First-principles data

r2SCAN run on tetragonal Al₂Ru₂YB [P4/mmm, no. 123] finished: plasma energy ħω_p = 3.9 eV, rms Fermi velocity = 0.47 ×10⁶ m/s, density of states at the Fermi level for both spins = 0.42 per eV per atom, λ_e-ph = 0.38, transport EPC parameter = 0.39, λ_tr-weighted median phonon energy = 16 meV